[r2SCAN] IGZO (ZnInGaO4) (R3m), O vacancy, ordered model, O site with 3 Ga and 1 Zn neighbors, q = 0 (remark: a lower structure may have been missed; this charge state may not be the stable one): d(vac–Ga) for the 3 Ga atoms closest to the vacancy = 1.79 Å, shortest vacancy–Zn distance = 2.62 Å
[HSE06] β-Ga2O3 (C2/m), vacancy on O's site, threefold (two octahedral Ga neighbors) O site, neutral (remark: its small supercell probably lowers the symmetry; a lower structure may have been missed; this charge state may not be the stable one): shortest vacancy–Ga distance = 1.50 Å, d(vacancy–Ga) for the 2nd nearest Ga = 1.91 Å, distance of the 3rd closest gallium atom from the vacancy center = 2.01 Å
[PBEsol] wurtzite gallium(III) nitride (P63mc), N vacancy, q = +1 (remark: a lower structure may have been missed; this charge state may not be the stable one): d(vac–Ga) for the 3 Ga atoms closest to the vacancy = 1.96 Å, d(vac–Ga) for the 4th nearest Ga atom = 1.99 Å
[HSE06] zincblende gallium(III) arsenide (F-43m), As vacancy, q = +1 (remark: a lower structure may have been missed; this charge state may not be the stable one): d(vac–Ga) for the 2 Ga atoms closest to the vacancy = 2.04 Å, distance from the vacancy site to the 3rd–4th closest Ga atoms = 2.89 Å